1. hydroxylated anatase-phase TiO2 (001), terminal OH site density 4.7 per nm², reaction O-H* + TiBr4 → O-TiBr3* + HBr (first ligand exchange), in-plane supercell area 1.28 nm²: transition-state theory on ωB97M-V//r2SCAN+rVV10 (remark: r2SCAN+rVV10 missed its lab check on barriers; a lower path may exist) log10 of the rate of crossing the barrier in s⁻¹ (from the gas at 1 Torr, per free site, 200 °C) 1.8, log10 of the rate of crossing the barrier in s⁻¹ (from the gas at 1 Torr, per free site, 300 °C) 1.5, log10 of the rate of crossing the barrier in s⁻¹ (from the gas at 1 Torr, per free site, 400 °C) 1.4
2. cubic AlAs, Ti_Al defect, net magnetization 1 μB (q = 0), 2 μB (q = -1): HSE06 (remark: such barriers missed their lab check, and real ones can be far lower) classical capture barrier from the configuration-coordinate curves (electron capture at charge 0) 0.15 eV, Marcus capture barrier (electron capture at charge 0) 0.14 eV
3. hexagonal GaN, Fe_Ga-Li_Ga complex, charge -2, spin 5/2, about Cs symmetry, nucleus: Ga with 4 N at 1.88 to 1.99 Å, 3.14 Å from the atom with the most spin, mean of 2 alike: r2SCAN on HSE06 geometries quadrupole coupling eQVzz/h of ⁶⁹Ga -17.9 MHz, net spin on the atom (in its Voronoi cell) 0.019 electrons
4. Rh(100) slab with a NO adsorbate layer, slab cell with a surface area of 1.16 nm²: optB88-vdW//rev-vdW-DF2 mean adsorption energy per adsorbate (negative if bound) (0.9 per nm²) -2.69 eV, mean adsorption energy per adsorbate (negative if bound) (3.4 per nm²) -2.70 eV, mean adsorption energy per adsorbate (negative if bound) (5.2 per nm²) -2.66 eV, mean adsorption energy per adsorbate (negative if bound) (6.9 per nm²) -2.65 eV, mean adsorption energy per adsorbate (negative if bound) (8.6 per nm²) -2.61 eV, mean adsorption energy per adsorbate (negative if bound) (10.3 per nm²) -2.54 eV